Compound & Symmetry & Case & Theory & Remark & Result \\
\hline
BeSe & No. 216 & sheared along [1-10] on (111), cell otherwise free to relax & DFT-PBEsol & - & true shear stress (at 1.4% shear strain) 0.63 GPa; true shear stress (at 3.5% shear strain) 1.56 GPa; true shear stress (at 7% shear strain) 3.06 GPa; true shear stress (at 10.5% shear strain) 4.44 GPa; true shear stress (at 14% shear strain) 5.68 GPa; true shear stress (at 17.5% shear strain) 6.73 GPa \\
NiGe & No. 62 & MnP structure with b < a < c, sheared on the (101) plane in the [010] direction, remaining stresses relaxed to zero & DFT-r2SCAN & - & true shear stress (at 1.4% shear strain) 1.37 GPa; true shear stress (at 3.5% shear strain) 3.37 GPa; true shear stress (at 7% shear strain) 6.14 GPa; true shear stress (at 8.8% shear strain) 6.95 GPa; true shear stress (at 10.5% shear strain) 7.10 GPa \\
BAs & No. 216 & constant hydrostatic P = −2 GPa, (111)[11-2] shear, other σ$_{ij}$ relaxed, stress and strain referenced to the state under P alone & DFT-r2SCAN & - & true shear stress (at 1.4% shear strain) 1.66 GPa; true shear stress (at 3.5% shear strain) 4.04 GPa; true shear stress (at 7% shear strain) 7.70 GPa; true shear stress (at 10.5% shear strain) 10.9 GPa; true shear stress (at 14% shear strain) 13.5 GPa; true shear stress (at 17.5% shear strain) 15.5 GPa \\
Re & No. 194 & sheared along [1-100] on (0001), cell otherwise free to relax & DFT-r2SCAN & in r2SCAN the structure is unstable, or nearly so, even before it's strained & true shear stress (at 1.4% shear strain) 2.31 GPa; true shear stress (at 3.5% shear strain) 5.72 GPa; true shear stress (at 5.2% shear strain) 7.98 GPa; true shear stress (at 6.1% shear strain) 8.95 GPa; true shear stress (at 7% shear strain) 9.77 GPa; true shear stress (at 7.9% shear strain) 10.3 GPa \\
Rh$_{2}$Si & No. 62 & Co$_{2}$Si structure with b < a < c, sheared on the (010) plane in the [001] direction, remaining stresses relaxed to zero & DFT-r2SCAN & - & true shear stress (at 17.5% shear strain) 9.20 GPa; true shear stress (at 21% shear strain) 9.50 GPa; true shear stress (at 24.5% shear strain) 9.76 GPa; true shear stress (at 28% shear strain) 9.84 GPa; true shear stress (at 31.5% shear strain) 9.63 GPa \\
CuAl$_{2}$ & No. 140 & C16 phase, pure shear stress on the (110) plane in the [1-11] direction & DFT-r2SCAN & - & true shear stress (at 18.4% shear strain) 6.80 GPa; true shear stress (at 19.2% shear strain) 6.72 GPa; true shear stress (at 21% shear strain) 6.65 GPa; true shear stress (at 22.8% shear strain) 6.73 GPa; true shear stress (at 24.5% shear strain) 6.81 GPa \\
ZrO2 & P21/c & baddeleyite structure, axes a < b < c, β = 99°, in shear on (110) along [001], other stresses relaxed & RPBE & - & true shear stress (at 1.4% shear strain) 0.89 GPa; true shear stress (at 3.5% shear strain) 2.18 GPa; true shear stress (at 7% shear strain) 4.09 GPa; true shear stress (at 8.8% shear strain) 4.77 GPa; true shear stress (at 10.5% shear strain) 5.13 GPa; true shear stress (at 11% shear strain) 5.15 GPa \\
ZrS2 & P-3m1 & 1T polytype, in shear on (0001) along [1-100], other stresses relaxed & rev-vdW-DF2 & the indices depend on the axes' setting, which may be turned 180° about c from the usual one & true shear stress (at 1.4% shear strain) 0.14 GPa; true shear stress (at 3.5% shear strain) 0.30 GPa; true shear stress (at 7% shear strain) 0.47 GPa; true shear stress (at 8.8% shear strain) 0.50 GPa; true shear stress (at 10.5% shear strain) 0.49 GPa; true shear stress (at 14% shear strain) 0.41 GPa \\
BN & P63mc & wurtzite structure, in shear on (10-10) along [-12-10], other stresses relaxed & DFT-PBEsol & - & true shear stress (at 21% shear strain) 69.5 GPa; true shear stress (at 24.5% shear strain) 74.9 GPa; true shear stress (at 26.2% shear strain) 75.1 GPa; true shear stress (at 27.1% shear strain) 74.4 GPa \\
Sn & I41/amd & white-tin-type structure, in shear on (010) along [001], other stresses relaxed & RPBE & so low a stress is rough, and there may be a later peak; past the peak, where the crystal may have given way & true shear stress (at 4.8% shear strain) 0.53 GPa \\
CuI & F-43m & in shear on (111) along [11-2], other stresses relaxed & RPBE & - & true shear stress (at 1.4% shear strain) 0.14 GPa; true shear stress (at 3.5% shear strain) 0.34 GPa; true shear stress (at 7% shear strain) 0.66 GPa; true shear stress (at 10.5% shear strain) 0.94 GPa; true shear stress (at 14% shear strain) 1.19 GPa; true shear stress (at 17.5% shear strain) 1.40 GPa \\
ZnO & No. 186 & wurtzite-type, pure shear stress on (0001) along [1-100] added to a fixed isotropic tension of 2 GPa, cell otherwise relaxed, stress and strain taken from the prestressed state & DFT-r2SCAN & - & true shear stress (at 1.4% shear strain) 0.57 GPa; true shear stress (at 3.5% shear strain) 1.39 GPa; true shear stress (at 7% shear strain) 2.71 GPa; true shear stress (at 10.5% shear strain) 3.94 GPa; true shear stress (at 14% shear strain) 5.07 GPa; true shear stress (at 17.5% shear strain) 6.12 GPa \\
ZnSe & F-43m & in shear on (111) along [1-10], other stresses relaxed & RPBE & - & true shear stress (at 42% shear strain) 4.58 GPa; true shear stress (at 45.5% shear strain) 4.21 GPa \\
GaN & No. 186 & ordered substitutional alloy with Sc occupying 1/6 of the Ga sites, wurtzite, charge-neutral Ga$_{5}$ScN$_{6}$ supercell, space group P31m, (10-10)[-12-10] shear, other stress components relaxed & DFT-PBEsol & - & true shear stress (at 21% shear strain) 12.9 GPa; true shear stress (at 24.5% shear strain) 13.4 GPa; true shear stress (at 28% shear strain) 13.3 GPa; true shear stress (at 31.5% shear strain) 12.4 GPa \\
GaSb & No. 216 & sheared along [001] on (110), cell otherwise free to relax & RPBE & - & true shear stress (at 21% shear strain) 6.18 GPa; true shear stress (at 24.5% shear strain) 6.68 GPa; true shear stress (at 28% shear strain) 6.94 GPa; true shear stress (at 31.5% shear strain) 6.74 GPa \\
MgF$_{2}$ & No. 136 & rutile-type lattice, shear plane (010), shear direction [001], with relaxation of all other stresses & DFT-PBEsol & - & true shear stress (at 21% shear strain) 9.63 GPa; true shear stress (at 24.5% shear strain) 10.7 GPa; true shear stress (at 28% shear strain) 11.6 GPa; true shear stress (at 31.5% shear strain) 12.3 GPa; true shear stress (at 35% shear strain) 12.6 GPa; true shear stress (at 36.8% shear strain) 12.7 GPa \\
VSi$_{2}$ & No. 180 & C40 phase, pure shear stress on the (0001) plane in the [-12-10] direction & DFT-r2SCAN & - & true shear stress (at 19.2% shear strain) 23.8 GPa; true shear stress (at 20.1% shear strain) 23.9 GPa; true shear stress (at 21% shear strain) 23.8 GPa; true shear stress (at 24.5% shear strain) 9.31 GPa \\
BaF$_{2}$ & No. 225 & fluorite structure, (001)[110] shear, other stress components relaxed & DFT-r2SCAN & - & true shear stress (at 21% shear strain) 4.61 GPa \\
Al$_{3}$Sc & No. 221 & L1₂ structure, superimposed hydrostatic pressure of 4 GPa, (111)[11-2] shear, other stresses relaxed, stress and strain relative to the pressurized cell & DFT-r2SCAN & - & true shear stress (at 19.8% shear strain) 8.21 GPa; true shear stress (at 21% shear strain) 8.20 GPa; true shear stress (at 22.8% shear strain) 7.88 GPa; true shear stress (at 24.5% shear strain) 7.10 GPa \\
Ni$_{2}$Si & No. 62 & Co$_{2}$Si structure with b < a < c, sheared on the (101) plane in the [010] direction, remaining stresses relaxed to zero & RPBE & - & true shear stress (at 1.4% shear strain) 0.87 GPa; true shear stress (at 3.5% shear strain) 2.17 GPa; true shear stress (at 7% shear strain) 4.24 GPa; true shear stress (at 10.5% shear strain) 6.02 GPa; true shear stress (at 14% shear strain) 7.38 GPa; true shear stress (at 17.5% shear strain) 8.21 GPa \\
TiO$_{2}$ & No. 136 & rutile-type lattice, shear plane (010), shear direction [001], with relaxation of all other stresses & DFT-PBEsol & past the first instability in r2SCAN & true shear stress (at 3.5% shear strain) 4.18 GPa; true shear stress (at 7% shear strain) 8.28 GPa; true shear stress (at 10.5% shear strain) 12.2 GPa; true shear stress (at 14% shear strain) 15.9 GPa; true shear stress (at 17.5% shear strain) 19.3 GPa; true shear stress (at 21% shear strain) 22.2 GPa \\
CdSe & No. 186 & wurtzite phase, under pure shear stress on the (10-10) plane in the [-12-10] direction & DFT-PBEsol & - & true shear stress (at 21% shear strain) 2.12 GPa; true shear stress (at 24.5% shear strain) 2.20 GPa; true shear stress (at 28% shear strain) 2.23 GPa; true shear stress (at 31.5% shear strain) 2.16 GPa \\
PtAl2 & Fm-3m & fluorite-type structure, in shear on (110) along [1-10], other stresses relaxed & DFT-PBEsol & past the first instability in r2SCAN & true shear stress (at 35% shear strain) 14.4 GPa; true shear stress (at 38.5% shear strain) 16.6 GPa; true shear stress (at 42% shear strain) 18.5 GPa; true shear stress (at 42.9% shear strain) 19.1 GPa \\
GaAs & No. 216 & ordered substitutional alloy with Ge occupying 1/8 of the Ga sites, neutral Ga$_{7}$GeAs$_{8}$ supercell, space group F-43m, (111)[11-2] shear, all other stress components relaxed & DFT-r2SCAN & - & true shear stress (at 42% shear strain) 5.62 GPa; true shear stress (at 45.5% shear strain) 5.70 GPa; true shear stress (at 49% shear strain) 5.58 GPa \\